wurtzite Al0.67Sc0.33N with Zn on 6.25% of the cation sites and compensating vacancies on 2.08% of the N sites, stress-free, one quasi-random Al29Sc16Zn3N47 cell by DFT (r2SCAN) (remark: the same calculation in r2SCAN+rVV10 missed its lab check) => optical permittivity perpendicular to c 5.11, optical permittivity along c 5.38
gas-phase reaction Ru(EtCp)(dmpd) + NH3 → Ru(EtCp)(NH2) + Hdmpd, dmpd: 2,4-dimethylpentadienyl by PBE0-D3(BJ) (remark: not checked against measurements; the saddle lies below the separated products; the barrier from the reactants' complex may be much higher) => activation enthalpy at 298 K (one step, from separated reactants) 87.5 kJ/mol, activation entropy at 298 K and 1 bar (one step, from separated reactants) -160 J/(mol K)
amorphous SiO2 with 4.1 OH/nm², reaction [C5H13O2Si]* + Mo(CO)6 → [C5H13O2Si]Mo(CO)5* + CO at a full inhibitor layer of trimethoxy(propyl)silane (bound by Si(nPr)(OMe)3 + H* → SiC5H13O2* + CH4O; 2.8 per nm²), 1.45 nm² cell by optB88-vdW//r2SCAN+rVV10 (remark: not checked against measurements; one patch of a glass that a learned potential made; the slab has a lower form) => transition-state energy (relative to the separated reactants) 0.95 eV, activation barrier (from the adsorbed state) 1.60 eV, reaction energy (from the separated reactants to the adsorbed products) 0.70 eV, reaction energy (from the separated reactants to the separated products) 0.71 eV
CH3N(CH2)CHCN(CH3)CH3* + O* → CH3N(CH)CHCN(CH3)CH3* + OH* on Co(0001) by rev-vdW-DF2 => C-H distance in the transition state (breaking bond) 1.53 Å, H-O distance in the transition state (forming bond) 1.23 Å, magnitude of the transition state's imaginary frequency (rigid slab) 1552 cm-1, net Bader charge on the adsorbate in the transition state -1.57 e, zero-point correction to the forward barrier -0.14 eV
Si–O hydrolysis (cluster: Si(OSiH3)2F-OSiH3, model for: SiO2, reagent and solvent: water), 3 further explicit waters, in pure water, associative path by ωB97M-V/SMD//B3LYP-D4 (remark: this method missed its lab check; the change with temperature is unreliable) => Gibbs energy barrier at 80 °C (largest rise from the reactants or any minimum reached first) 75.1 kJ/mol, log10 of the Eyring rate per bond in s⁻¹ (80 °C, in pure water) 1.8, Gibbs energy barrier at 160 °C (largest rise from the reactants or any minimum reached first) 91.3 kJ/mol, log10 of the Eyring rate per bond in s⁻¹ (160 °C, in pure water) 2.0
gaseous Co(CO)(NO)(PH3), name: carbonyl(nitrosyl)(phosphine)cobalt by binary-encounter-Bethe (BEB) theory on Hartree-Fock orbitals with an ωB97M-V threshold (remark: not checked against measurements; its ionization threshold is unsure; Hartree-Fock's electronic state may differ from DFT's; spin-contaminated) => total electron-impact ionization cross section at 50 eV 10.4 Å², total electron-impact ionization cross section at 70 eV 11.6 Å², total electron-impact ionization cross section at 100 eV 11.9 Å², total electron-impact ionization cross section at 200 eV 10.3 Å², total electron-impact ionization cross section at 500 eV 6.55 Å², total electron-impact ionization cross section at 1000 eV 4.12 Å²
bulk GaAs (F-43m) in which 3.12% of the gallium sites are occupied by cadmium (impurity density 6.9×10²⁰ cm⁻³), periodic array of neutral dopants, at the undoped r2SCAN lattice, no spin-orbit coupling by LAK on r2SCAN geometries (remark: not checked against measurements) => number of free holes per dopant 1
amorphous InGaZnO4 of low density (4.75 g/cm³), In atom (bonded to 5 O at 2.08 to 2.20 Å), defect-free, quenched sample 1 by HSE06 on r2SCAN geometries (remark: such values missed their lab check, which had only other elements; a learned potential made the glass) => quadrupole coupling C_Q of ¹¹⁵In 246 MHz